Ti3GeC2 (space group P63/mmc); r2SCAN+D3 (remark: the same as without the splitting, since it is a metal in r²SCAN+D3); frequency of the highest optical mode at Γ with LO–TO splitting: 687 cm⁻¹
cesium silver bismuth bromide double perovskite; HSEsol; frequency of the highest optical mode at Γ with LO–TO splitting: 181 cm⁻¹
2H-tungsten diselenide; r2SCAN+D4; frequency of the highest optical mode at Γ with LO–TO splitting: 310 cm⁻¹
1T-zirconium disulfide; r²SCAN; frequency of the highest optical mode at Γ with LO–TO splitting: 347 cm⁻¹
fluorite europium(II) fluoride; r2SCAN+rVV10 (remark: the same as without the splitting, since it is a metal in r²SCAN+rVV10); frequency of the highest optical mode at Γ with LO–TO splitting: 295 cm⁻¹; vs experiment: zone-centre LO phonon 347 cm⁻¹ (fluorite, 298 K)
monoclinic zinc tungstate; r2SCAN+D4; frequency of the highest optical mode at Γ with LO–TO splitting: 906 cm⁻¹
413 MAX phase AlTi4N3; r2SCAN+D4 (remark: the same as without the splitting, since it is a metal in r²SCAN+D4); frequency of the highest optical mode at Γ with LO–TO splitting: 620 cm⁻¹